DFT results

- tetragonal chalcocite (Cu2S): the study of doping limits (r2SCAN, against HSE06's band edges) n-type Fermi-level pinning position below the conduction band edge 0.63 eV, p-type pinning level E_pin − E_VBM -0.16 eV
- Na2BaSnS4 (I-42m): the study of doping limits (r2SCAN, against HSE06's band edges) n-type Fermi-level pinning position below the conduction band edge 0.90 eV
- Cd2TiO4 (Fd-3m): the study of doping limits (r2SCAN, against HSE06's band edges) n-type Fermi-level pinning position below the conduction band edge 0.48 eV, p-type pinning level E_pin − E_VBM 1.22 eV
- hexagonal YInO3 (P6_3cm): the study of doping limits (r2SCAN+rVV10, against HSE06's band edges) n-type Fermi-level pinning position below the conduction band edge -0.81 eV, p-type pinning level E_pin − E_VBM 0.82 eV
- Sn2SeS (Pmc2_1): the study of doping limits (r2SCAN+rVV10, against HSE06's band edges) n-type Fermi-level pinning position below the conduction band edge 0.03 eV, p-type pinning level E_pin − E_VBM -0.56 eV
- SbAsSe3 (Pnma): the study of doping limits (r2SCAN+rVV10, against HSE06's band edges) n-type Fermi-level pinning position below the conduction band edge 0.196 eV, p-type pinning level E_pin − E_VBM 0.00 eV
- MgCd2ZnSe4 (I-4): the study of doping limits (r2SCAN+rVV10, against HSE06's band edges) n-type Fermi-level pinning position below the conduction band edge -0.42 eV, p-type pinning level E_pin − E_VBM 0.00 eV, higher of the two doping limits, each measured into the gap from its band edge 0.00 eV
- BeCdSi2As4 (I-4): the study of doping limits (r2SCAN, against HSE06's band edges) n-type Fermi-level pinning position below the conduction band edge 0.52 eV, p-type pinning level E_pin − E_VBM 0.10 eV, lower of the two doping limits, each measured into the gap from its band edge 0.10 eV
- LiBaBS3 (P2_1/c): the study of doping limits (r2SCAN, against HSE06's band edges) n-type Fermi-level pinning position below the conduction band edge 0.76 eV, p-type pinning level E_pin − E_VBM 0.22 eV, higher of the two doping limits, each measured into the gap from its band edge 0.76 eV
- tetragonal AgInS2: the study of doping limits (r2SCAN, against HSE06's band edges) n-type Fermi-level pinning position below the conduction band edge -0.18 eV, p-type pinning level E_pin − E_VBM 0.08 eV
- stannite Cu2ZnSiTe4 (I-42m): the study of doping limits (r2SCAN, against HSE06's band edges) n-type Fermi-level pinning position below the conduction band edge 0.67 eV, p-type pinning level E_pin − E_VBM -0.11 eV, higher of the two doping limits, each measured into the gap from its band edge 0.67 eV
- CaZrGeO5 (P-1): the study of doping limits (r2SCAN, against HSE06's band edges) n-type Fermi-level pinning position below the conduction band edge 1.27 eV, p-type pinning level E_pin − E_VBM 1.63 eV
- Ba3Sn2 (P4_32_12): the study of doping limits (r2SCAN, against HSE06's band edges) n-type Fermi-level pinning position below the conduction band edge -0.158 eV, p-type pinning level E_pin − E_VBM -0.32 eV
- CuAu-I InAlAs2: the study of doping limits (r2SCAN+rVV10, against HSE06's band edges) n-type Fermi-level pinning position below the conduction band edge -0.37 eV, p-type pinning level E_pin − E_VBM -0.40 eV
- Cu2Ga2Te3S (C2): the study of doping limits (r2SCAN, against HSE06's band edges) n-type Fermi-level pinning position below the conduction band edge 0.59 eV, p-type pinning level E_pin − E_VBM -0.28 eV, higher of the two doping limits, each measured into the gap from its band edge 0.59 eV
- CsBi2CuS4 (Cmc2_1): the study of doping limits (r2SCAN+rVV10, against HSE06's band edges) n-type Fermi-level pinning position below the conduction band edge 0.27 eV, p-type pinning level E_pin − E_VBM 0.16 eV, higher of the two doping limits, each measured into the gap from its band edge 0.27 eV
- wurtzite GaN: the study of doping limits (r2SCAN+rVV10, against HSE06's band edges) n-type Fermi-level pinning position below the conduction band edge -1.21 eV, p-type pinning level E_pin − E_VBM 0.03 eV, higher of the two doping limits, each measured into the gap from its band edge 0.03 eV
- CaDy2Te4 (P2/m): the study of doping limits (r2SCAN+rVV10, against HSE06's band edges) n-type Fermi-level pinning position below the conduction band edge -0.41 eV, p-type pinning level E_pin − E_VBM 0.35 eV
- Rb2C2O4 (Pbam): the study of doping limits (r2SCAN, against HSE06's band edges) n-type Fermi-level pinning position below the conduction band edge 1.32 eV, p-type pinning level E_pin − E_VBM 1.38 eV
- Sn2Sb2Te5 (P-3m1): the study of doping limits (r2SCAN+rVV10, against HSE06's band edges) n-type Fermi-level pinning position below the conduction band edge 0.50 eV, p-type pinning level E_pin − E_VBM -0.27 eV
- LiSnN (P6_3mc): the study of doping limits (r2SCAN+rVV10, against HSE06's band edges) n-type Fermi-level pinning position below the conduction band edge 0.39 eV
- Cd2Sn2AsP3 (C2): the study of doping limits (r2SCAN, against HSE06's band edges) n-type Fermi-level pinning position below the conduction band edge -0.49 eV, p-type pinning level E_pin − E_VBM 0.11 eV, lower of the two doping limits, each measured into the gap from its band edge -0.49 eV
- Cu2ZrSe3 (C2/m): the study of doping limits (r2SCAN, against HSE06's band edges) n-type Fermi-level pinning position below the conduction band edge 0.38 eV, p-type pinning level E_pin − E_VBM -0.05 eV
- Be2SnSiP4 (I-4): the study of doping limits (r2SCAN, against HSE06's band edges) n-type Fermi-level pinning position below the conduction band edge -0.001 eV, p-type pinning level E_pin − E_VBM -0.05 eV
- AgMg2InS4 (Cm): the study of doping limits (r2SCAN, against HSE06's band edges) n-type Fermi-level pinning position below the conduction band edge 0.243 eV, p-type pinning level E_pin − E_VBM 0.44 eV
- Cs2ZnSnTe4 (I-42m): the study of doping limits (r2SCAN+rVV10, against HSE06's band edges) n-type Fermi-level pinning position below the conduction band edge 0.19 eV
- AgCd2InS4 (Cm): the study of doping limits (r2SCAN+rVV10, against HSE06's band edges) n-type Fermi-level pinning position below the conduction band edge 0.28 eV, p-type pinning level E_pin − E_VBM 0.43 eV
- LaGaTe2 (P21/m): the study of doping limits (r2SCAN+rVV10, against HSE06's band edges) n-type Fermi-level pinning position below the conduction band edge 0.49 eV, p-type pinning level E_pin − E_VBM 0.14 eV
- CuAlSeS (Cc): the study of doping limits (r2SCAN, against HSE06's band edges) n-type Fermi-level pinning position below the conduction band edge 1.30 eV, p-type pinning level E_pin − E_VBM -0.19 eV, lower of the two doping limits, each measured into the gap from its band edge -0.19 eV
- Ca3In2Ge3O12 (Ia-3d): the study of doping limits (r2SCAN, against HSE06's band edges) n-type Fermi-level pinning position below the conduction band edge -0.15 eV, p-type pinning level E_pin − E_VBM 1.30 eV, lower of the two doping limits, each measured into the gap from its band edge -0.15 eV
- Cs2Hg3Se4 (Ibam): the study of doping limits (r2SCAN+rVV10, against HSE06's band edges) n-type Fermi-level pinning position below the conduction band edge 0.44 eV, p-type pinning level E_pin − E_VBM 0.45 eV
- Sc2GeSe4 (Fd-3m): the study of doping limits (r2SCAN+rVV10, against HSE06's band edges) n-type Fermi-level pinning position below the conduction band edge 1.10 eV, p-type pinning level E_pin − E_VBM -0.35 eV, higher of the two doping limits, each measured into the gap from its band edge 1.10 eV